TiRh4 (I4/m) was studied in r²SCAN, where its nearest neighbours (Ti–Rh) equals 2.66 Å.

La5AgTi2O7S5 (Pnma) was studied in r²SCAN, where its nearest neighbours (Ti–O) equals 1.81 Å, its nearest neighbours (La–O) equals 2.33 Å, its nearest neighbours (Ti–S) equals 2.36 Å, its nearest neighbours (Ag–S) equals 2.48 Å and its nearest neighbours (La–S) equals 2.91 Å.

Within r²SCAN, BaCmSi4N7 (P63mc) is found to have a nearest neighbours (Si–N) of 1.70 Å, a nearest neighbours (Cm–N) of 2.38 Å and a nearest neighbours (Ba–N) of 3.01 Å.

CaAgIn (Imm2) was studied in r²SCAN, where its nearest neighbours (Ag–In) equals 2.79 Å, its nearest neighbours (Ca–Ag) equals 3.27 Å and its nearest neighbours (Ca–In) equals 3.30 Å.

Within r²SCAN, Ca2Mn2As2N (I4/mmm) is found to have a nearest neighbours (Mn–N) of 2.06 Å, a nearest neighbours (Ca–N) of 2.46 Å and a nearest neighbours (Mn–As) of 2.82 Å.

Within r²SCAN, AlSbO4 (Pnc2) is found to have a nearest neighbours (Al–O) of 1.88 Å and a nearest neighbours (Sb–O) of 1.95 Å.

Within r²SCAN, La3AlGe2 (Pnma) is found to have a nearest neighbours (Al–Ge) of 2.56 Å and a nearest neighbours (La–Ge) of 3.14 Å.

Ba2ZnSi (Amm2) was studied in r²SCAN, where its nearest neighbours (Zn–Si) equals 2.58 Å, its nearest neighbours (Ba–Zn) equals 3.38 Å and its nearest neighbours (Ba–Si) equals 3.45 Å.

C18H34CoN4O14 (P-1) was studied in r2SCAN+rVV10, where its nearest neighbours (H–O) equals 0.98 Å, its nearest neighbours (N–H) equals 1.02 Å, its nearest neighbours (H–C) equals 1.08 Å, its nearest neighbours (C–O) equals 1.26 Å, its nearest neighbours (N–C) equals 1.33 Å and its nearest neighbours (C–C) equals 1.36 Å.

YIr5Si2 (Immm) was studied in r²SCAN, where its nearest neighbours (Ir–Si) equals 2.31 Å and its nearest neighbours (Y–Si) equals 3.11 Å.

Within r2SCAN+rVV10, Rb2Cu2PaSe4 (C2/m) is found to have a nearest neighbours (Cu–Se) of 2.46 Å, a nearest neighbours (Pa–Se) of 2.85 Å and a nearest neighbours (Rb–Se) of 3.38 Å.

Within r²SCAN, YAg4Au (F-43m) is found to have a nearest neighbours (Ag–Ag) of 2.72 Å, a nearest neighbours (Ag–Au) of 3.20 Å and a nearest neighbours (Y–Ag) of 3.20 Å.